- Sc$_3$NiGa$_3$Ge$_2$(10$\bar{1}$0) surface (P$\bar{6}$2m, #189), 5.7 Å thick film: DFT-LDA (remark: doubtful: it includes the strain energy of another functional's geometry) E$_{surf}$ 1.36 J/m^2
- Ca6Pt5Au (Immm): optPBE-vdW calculated energy band gap 0.00 eV
- Cr$_2$GaC MAX phase (P6$_3$/mmc, #194), substitutional W impurity at the Cr site ($\mathrm{W_{Cr}}$), 1/16 substitution: HSE03 near-Fermi-level density of states (DOS, window half-width ≈ 0.4 eV) 0.445 states/eV per atom
- Cs4Pb4I9Br3 (Pm): r2SCAN meta-GGA volume 44.8 Å^3/atom
- Zn2In3 (P4/mbm): HSE06 hybrid DFT near-Fermi-level density of states (DOS, window half-width ≈ 0.2 eV) 0.357 states/eV per atom
- Cu$_2$SiTe$_4$ (I$\bar{4}$2m, #121): DFT (PBEsol) near-Fermi-level density of states (DOS, window half-width ≈ 0.4 eV) 0.564 states/eV per atom
- Hf2RuSi2 (P4/mbm): MACE-MPA-0 (machine-learned potential) C$_{44}$ 120.5 GPa, VRH Poisson's ratio 0.306, longitudinal sound velocity v$_l$ (polycrystalline) 5.109 km/s, polycrystalline shear wave velocity 2.699 km/s, θ$_D$^el 354.7 K
- AgInGeS4 (I-4), Al substituting for In, 1 in 5: r2SCAN meta-GGA lattice parameter along the a axis 5.871 Å, cell length c 9.896 Å, average distance from the dopant site to its 4 nearest neighbors 2.271 Å, atomic volume change ΔΩ/Ω$_0$ -1.881 %
- PdBr$_3$ (C2/m, #12): rVV10 formation energy from the elements -0.54 eV per atom
- CuInS$_2$, (010) thin film, about 8 Å thick, orientation given in the ordered crystal's axes, with oxygen in place of the outermost sulfur: r2SCAN meta-GGA electron affinity 4.21 eV
- InMnGaF6 (P312): r2SCAN meta-GGA formation energy from the elements -2.64 eV per atom
- Co2V2O7 (C2/m), (010) surface, 12.7 Å film: DFT (PBEsol) magnetization M 0.55 Bohr magnetons per atom
- SbSeCl (P2$_1$/m, #11), neutral Se vacancy ($\mathrm{V_{Se}}$), pure-element reservoirs, 24-atom supercell: rVV10 defect formation enthalpy ΔH$_f$ 1.20 eV
- Nb$_3$Ir$_4$Zn(110) surface (P4/mmm, #123), 8.1 Å thick film: HSE12 WF 4.61 eV
- Sb4SeTe5 (Imm2): DFT (PBEsol) volume 29.7 Å^3/atom
- La3Fe5O12 (Ia-3d): TM calculated highest occupied to lowest unoccupied eigenvalue gap 0.000 eV
- Cs$_2$TeCl$_4$I$_2$(101) surface (I4/mmm, #139), 12.5 Å thick film: r2SCAN+D3(BJ)-ATM electron affinity 3.76 eV
- SmAgPb (Cmc21): DFT (PBEsol) volume 25.4 Å^3/atom
- SrCa$_4$S$_5$(100) surface (C2/m, #12), 5.8 Å thick film: PBEsol+D3(BJ) ionization potential 4.10 eV
- Ru6IrAg (P4/mmm), neutral O interstitial, 32-atom cell, from the pure elements: r2SCAN+rVV10 defect formation enthalpy ΔH$_f$ -0.20 eV
- Ti$_3$Rh$_2$Pd(110) surface (P4/mmm, #123), 8.2 Å thick film: HSE06 hybrid DFT (remark: doubtful: it includes the strain energy of another functional's geometry) E$_{surf}$ 1.82 J/m^2
- VCoNi$_3$Si$_7$ (Amm2, #38): vdW-DF3-opt1 near-Fermi-level density of states (DOS, window half-width ≈ 0.4 eV) 0.388 states/eV per atom
- YF$_3$ (P$\bar{3}$c1, #165), neutral Li interstitial ($\mathrm{Li_{i}}$), 24 atoms per supercell: DFT-LDA net μ$_{spin}$ per cell 0.958 μ_B, maximum atom-resolved spin moment 0.128 μ_B
- Y$_4$Sc$_3$ (I4/mmm, #139): HSE06 hybrid DFT (remark: doubtful: it includes the strain energy of another functional's geometry) formation energy from the elements 0.12 eV per atom